r²SCAN run on SrAuZn in Imma finished: phonon-limited resistivity at 300 K = 40 μΩ cm
r²SCAN run on AlB2-type zirconium diboride in P6/mmm finished: phonon-limited resistivity at 300 K = 5 μΩ cm; vs measured: resistivity 9.2 μΩ cm (AlB2 type, 293 K)
r²SCAN run on Ba2As in Fm-3m (remark: doubtful: two programs disagree under PBEsol) finished: phonon-limited resistivity at 300 K = 53 μΩ cm
PBEsol run on BaAgGaSn2 in I4mm finished: phonon-limited resistivity at 300 K = 19 μΩ cm
PBEsol run on Zr3Ni in P4/mmm finished: phonon-limited resistivity at 300 K = 43 μΩ cm
PBEsol run on Ta2Mo2C3 in R3m finished: phonon-limited resistivity at 300 K = 43 μΩ cm
PBEsol run on Ru3Ir in Pmm2, lattice fixed to that of Ru3Ni finished: phonon-limited resistivity at 300 K = 5 μΩ cm
r²SCAN run on TaGeSi in Fdd2 finished: phonon-limited resistivity at 300 K = 30 μΩ cm; vs measured: TaGeSi (P6222): resistivity 60 μΩ cm (298 K)